Computed values

r²SCAN gives B substituting for Si (next to 4 Sn) in Sn5GeSi4 in Cm (1 in 12) a calculated largest eigenvalue gap in the neighborhood of the Fermi level of 0.514 eV and a calculated energy gap between occupied and unoccupied states of 0.000 eV. LDA predicts that the Bi<sub>Sn</sub> defect in stannite Cu<sub>2</sub>CoSnSe<sub>4</sub> (1-in-4 replacement) (remark: doubtful: the moment doesn't fit the electron count, so bands are partly filled on this k-mesh) has a total magnetization of the cell of 0.726 μB and a largest single-site spin moment (m<sub>max</sub>) of 1.426 μB. rVV10 gives TiSnPtS6 in Cm a formation energy from the elements of -0.77 eV atom⁻¹. r²SCAN predicts that Ta<sub>4</sub>Pt in I4/m has a lattice parameter along the a axis of 7.134 Å and a lattice constant c of 3.413 Å. r²SCAN gives a (0 1 0) slab of AuGaSe<sub>2</sub> in Pna2<sub>1</sub> (12.8 Å slab) an IP of 5.94 eV. HSE12s gives Hf2ZrSiC4 in P3m1 a calculated minimum direct band gap of 1.975 eV and a directional harmonic mean hole mass ⟨1/m<sub>h</sub>*⟩⁻¹ of 0.879 m₀. r²SCAN gives In substituting for Ga (next to 4 As) in Ga3Al3P4As2 in P-4m2 (1 in 12) an energy of substitution of 0.40 eV. GGA-PBEsol predicts that Cd4SnSe5 in I4/mmm has a D(E) averaged from about 0.2 eV below to about 0.2 eV above E<sub>F</sub> of 0.173 states/eV per atom, a Voigt–Reuss–Hill shear modulus of 29.39 GPa, a modulus of elasticity (Hill average) of 76.96 GPa, an elastic stiffness coefficient c<sub>11</sub> of 101.8 GPa, an elastic stiffness coefficient c<sub>12</sub> of 59.15 GPa and an elastic stiffness coefficient c<sub>13</sub> of 38.77 GPa. r²SCAN predicts that the neutral As<sub>Ga</sub> defect (site 3 of 3) in In<sub>4</sub>Ga<sub>3</sub>PAs<sub>6</sub> in P1 (28-atom supercell) has an avg. 1NN radial relaxation around the defect (+ outward, − inward) of 0.128 Å and a largest host-atom relaxation distance of 0.148 Å. HSE gives Ga<sub>7</sub>AlN<sub>8</sub> in P3m1 a calculated largest eigenvalue gap in the neighborhood of the Fermi level of 3.394 eV and a calculated energy gap between occupied and unoccupied states of 3.394 eV. MEAM (force field) predicts that a (11-20) slab of MnFe<sub>2</sub>Ni in P3m1 (6.1 Å slab) has a specific surface energy of 2.06 J m-2. r2SCAN+SOC predicts that Ta substituting for Nb (site 1 of 2) in Ti3Nb2W2N7 in P3m1 (25% Ta) has a D(E) averaged from about 0.4 eV below to about 0.4 eV above E<sub>F</sub> of 0.352 states/eV per atom. r²SCAN predicts that the neutral v<sub>Au</sub> defect in a sheet of AuInTe<sub>2</sub> (vs. pure elements, 32 atoms/cell) has a formation enthalpy of 0.73 eV. r²SCAN gives a neutral Ge vacancy in La2Rh3Ge in R-3m (24-atom cell, from the pure elements) a formation enthalpy of 2.92 eV. HISS gives a thin (001)-oriented layer of HfCoAl<sub>2</sub> (thickness: approx. 13 Å, indexing: ordered cell, substitution: Sn for outermost Al) an electron work function of 4.81 eV. HSE predicts that Ir<sub>4</sub>SeO<sub>7</sub> in R-3 (closely spaced impurity pair) (remark: doubtful: it includes the strain energy of another functional's geometry) has a pair interaction energy (negative = attractive) of -0.690 eV. MS-PBEl predicts that SrNiO<sub>3</sub> in Pm-3m (remark: doubtful) has a D(E) averaged from about 0.4 eV below to about 0.4 eV above E<sub>F</sub> of 0.840 states/eV per atom and a largest single-site spin moment (m<sub>max</sub>) of 0.495 μB. r²SCAN predicts that Zr<sub>4</sub>CoPt in I422 has a formation energy from the elements of -0.49 eV atom⁻¹. SCAN gives NbSn<sub>2</sub>PtTe<sub>8</sub> in P2/m a calculated band gap of 0.00 eV. BEEF-vdW predicts that the neutral S<sub>i</sub> defect in Ti<sub>2</sub>S<sub>3</sub> in P-31c (Ti-rich environment, 40 atoms per supercell) (remark: doubtful: it includes the strain energy of another functional's geometry) has a formation enthalpy of 5.18 eV. GGA-PBEsol gives the (110) surface of KAuC2 in P4/mmm (6.0 Å film) an electron affinity (EA) of 2.75 eV. r2SCAN+rVV10 predicts that the neutral Cu<sub>i</sub> defect in RuBr<sub>3</sub> in P6<sub>3</sub>/mcm (24-atom supercell) has a D(E) averaged from about 0.4 eV below to about 0.4 eV above E<sub>F</sub> of 0.621 states/eV per atom. LDA predicts that Mg<sub>3</sub>Y<sub>4</sub>Sn in R-3m has a D(E) averaged from about 0.4 eV below to about 0.4 eV above E<sub>F</sub> of 0.839 states/eV per atom. HSEsol predicts that a (0 1 0) slab of Ga<sub>2</sub>AlP<sub>3</sub> in Cc (11.6 Å slab) has an IP of 5.92 eV.